Calculated properties

| formula | system | method | remark | result |
|---|---|---|---|---|
| In-Ga-O in the amorphous phase (In:Ga at. ratio 1:5) | O atom (bonded to 1 In and 2 Ga; 3.89 Å from the defect) at interstitial H (charge -1; as a hydroxyl; nearest metals In at 2.5 Å, Ga at 2.6 Å, Ga at 2.6 Å, In at 3.0 Å and Ga at 3.2 Å) | DFT-r2SCAN | such values missed their lab check; a learned potential made the glass; metals trap two of the electrons, and in HSE06 such forms are almost never as stable as charge +1 | ¹⁷O QCC (C_Q) 4.93 MHz; asymmetry parameter of the nuclear quadrupole interaction 0.54 |
| amorphous InGaZnO_x (In/Ga/Zn molar ratio 1/4/1) | O atom (bonded to 1 In and 2 Ga at 1.85 to 2.09 Å), undefected host, quenched structure no. 3 | r²SCAN with semicore states | such values missed their lab check; a learned potential made the glass | ¹⁷O QCC (C_Q) 5.59 MHz |